Simulation summary

* SnHfS3Se [#156], +1.2% uniaxial strain along [1-100]: r2SCAN+rVV10 (remark: doubtful) m_e* 0.46 m₀
* GaBP2 [P-4m2]: GGA-PBE m_e* 0.26 m₀
* Ba2ZrHfO6 [P4/mmm], on the lattice of Pb2ZrHfO6: GGA-PBE m_e* 0.48 m₀
* SnAgNaCdSe4 [#5], at 2 GPa: GGA-PBE m_e* 0.17 m₀